Calculated properties

single Mo adatom on uncoated InAs(110); r²SCAN+rVV10 (remark: this method missed its lab check on metal adatoms; functionals disagree on its spin; one such structure, met by chance); adsorption energy from the free atom, once it has entered or rearranged the surface -3.179 eV
individual osmium atom on otherwise adsorbate-free W2N(001) with a tetragonal β-Mo2N-type lattice; rev-vdW-DF2 (remark: the same calculation in r2SCAN+rVV10 missed its lab check on metal adatoms; the surface is metastable, as it has a lower form; one such structure, met by chance); adsorption energy from the free atom, once it has entered or rearranged the surface -7.854 eV
isolated W adatom on Al(111) under 3% biaxial compressive strain; r²SCAN+rVV10 (remark: this method missed its lab check on metal adatoms; a lower site may have been missed; one such structure, met by chance); adsorption energy from the free atom, once it has entered or rearranged the surface -7.380 eV